Formula  Space group  System  Method  Volume [Å^3/atom]
Cd4SSeTe2  P3m1, trigonal  uniaxially strained by +1% along [0001]  optB88-vdW  32.2